Formula	Space group	Method	Result
aluminum orthovanadate	P-1, no. 2	r²SCAN	density 3.34 g/cm³; energy above competing phases -41 meV/atom; cohesive energy 6.12 eV/atom
TlHgF2	I4/mmm	r2SCAN, from the elastic constants	longitudinal sound speed of a polycrystal 1.96 km/s; shear sound speed of a polycrystal 1.09 km/s; Debye temperature from the elastic constants 132 K
K2VBr4F2	I4/mmm	r2SCAN+U+rVV10	spin polarisation of a current along its best direction 0.0 %; largest altermagnetic splitting 0.00 eV; mean altermagnetic splitting 0.000 eV
CaHgSn	R3m	r2SCAN+rVV10	volume 26 Å³ per atom
rhombohedral perovskite AlBiO3	-	r2SCANh	computed band gap 4.2 eV
AuRbF2	R-3m, no. 166	r²SCAN	formation energy -1.8 eV per atom
KCaBiI6	P312	HSE	computed band gap 3.6 eV
PdPtBr4	P2/c	HSE06+D3	computed band gap 1.5 eV